Computed values

crystal; symmetry; method; remark; result
PbNa5Sb; P4/mmm; the learned potential PET-MAD; -; height above the crystal of the lowest other structure found, as a learned potential alone relaxes both -44 meV per atom
Ge2SiC3; Cmc2_1; r²SCAN; without LO-TO splitting; top optical phonon 819 cm⁻¹